First-principles data

| Crystal | Symmetry | System | Functional | Remark | log₁₀ K_pair at 100 °C (dilute-limit equilibrium ratio of pair concentration to the product of isolated-solute concentrations, all per host atom) | log₁₀ K_pair at 400 °C (dilute-limit equilibrium ratio of pair concentration to the product of isolated-solute concentrations, all per host atom) |
|---|---|---|---|---|---|---|
| cubic Ir | Fm-3m | Al_Ir-N_i pair, 108-atom host supercell | RPBE on rescaled r2SCAN geometries | not checked against measurements; the interaction reaches far, so further shells and periodic images may matter; only an order of magnitude, with no vibrational entropy | 6.9 | 4.1 |
| cubic Cu | Fm-3m | Mo_Cu-N_i pair, 108-atom host supercell | PBEsol on rescaled r2SCAN geometries | not checked against measurements; only an order of magnitude, with no vibrational entropy | 18.9 | 10.8 |
| cubic Al | Fm-3m | Cu_Al-B_i pair, 108-atom host supercell | DFT-r2SCAN | not checked against measurements; may not be converged with the k-mesh; only an order of magnitude, with no vibrational entropy | 2.0 | 1.8 |